Simulation summary

compound & symmetry & theory & V/N [Å³ per atom] \\
\hline
Sc₂NiAl₈ & P4/mmm, No. 123 & r²SCAN & 16.4 \\
CeRh₄B₄ & P4₂/nmc, No. 137 & r²SCAN & 11.8 \\
SrMg5Al2 & Immm & r²SCAN & 25.2 \\
MoCrCo₂ & Fm3̄m, No. 225 & r²SCAN & 12.6 \\
Sr₃Au₄Al₄ & I4̄3m, No. 217 & r²SCAN & 23.4 \\
C₃H₆K₂N₁₀O₄ & P1̄, No. 2 & r2SCAN+rVV10 & 10.8 \\
MnNiRh₂ & P4/mmm, No. 123 & r²SCAN & 12.9 \\
CaAu2Ga & Pnma & r²SCAN & 20.3 \\